Computed values

otherwise H-covered diamond(111), reaction CH3* → CH2* + H* (decomposition of an adsorbed fragment; the group's H moves to a surface C atom that is two bonds from its site) at two neighbouring top atoms (C-CH3 and bare C), lateral cell size 0.88 nm²
functional: r2SCAN+rVV10
remark: charges from the smooth valence density
Bader partial charge q of the H reaction center in the transition state: 0.09 e